DFT results

Task: estimate the PBEsol on r2SCAN+rVV10 geometries result for (Zn, Nb) co-doped SrZrO3 perovskite (1 Zn and 2 Nb on Zr sites per 8 f.u.) (lowest arrangement found, stress-free, space group P-1, pseudocubic axes a ≤ b ≤ c) (remark: not checked against measurements).
Answer: mean Born effective charge of Sr along a 2.53 e, mean Born effective charge of Sr along b 2.50 e, mean Born effective charge of Sr along c 2.54 e, mean Born effective charge of Zn along a 2.73 e, mean Born effective charge of Zn along b 2.96 e and mean Born effective charge of Zn along c 2.94 e

Q: What does HSE06 give for Y on Ca's site in CaF2 in Fm-3m (net spin 1 μB at charge 0 and 0 μB at charge -1, in a metastable form at charge -1) (remark: one charge is never the lowest (negative U); one charge would lose its carrier to a band; such barriers missed their lab check, and real ones can be far lower)?
A: The classical capture barrier from the configuration-coordinate curves (electron capture at charge 0) is 0.38 eV.

Q: What does r2SCAN+rVV10 give for the reaction Cu* + CF3COOH(g) → Cu(CF3COO)* + H* (on O) at a top Cu atom (originally bonded to 1 O) on pristine Cu2O(111) surface (1.24 nm² cell) (remark: not checked against measurements)?
A: The reaction energy of the ligand's uptake is -1.68 eV.

Q: What does r2SCAN ΔSCF give for a chlorine–gallium defect pair (Cl_C–Ga_Si) in 4H-carborundum in P6_3mc, No. 186 (4H polytype, charge +2, on the C site with 4 Si at 1.89 Å and the Si site with 4 C at 1.89 to 1.90 Å, atom: Ga with 3 C at 1.93 Å and 1 Cl at 2.37 Å, part of the defect) (remark: such values missed their lab check, which had only other elements)?
A: The core-level Ga 2p binding-energy shift (relative to Ga on Si's site at charge -1) is 2.06 eV, the initial-state part of the Ga 2p shift (relative to Ga on Si's site at charge -1) is 2.03 eV and the final-state (screening) part of the Ga 2p shift (relative to Ga on Si's site at charge -1) is 0.03 eV.